{"formula": "alpha-quartz SiO2", "sg": "P3221", "case": "B on Si's site next to S on O's site, charge +2, C1 symmetry, local vibrational mode: the highest of 2", "xc": "RPBE at r2SCAN's lattice", "remark": "its lab check passed, but had no case like this", "harmonic frequency ω [cm-1]": 1445}
{"formula": "silicon-I", "case": "pair made of a Sn substitutional and interstitial N (Sn_Si–N_i), charge 0, Cs symmetry, local vibrational mode: the highest of 3", "xc": "PBEsol at r2SCAN's lattice", "harmonic frequency calculated in the 64-atom host supercell with one k-point [cm-1]": 915}